Simulation summary

With DFT (r2SCAN), we obtain for tetragonal La2RuCu3Ge4 (P-4m2) a ΔE_f of -0.5 eV/atom.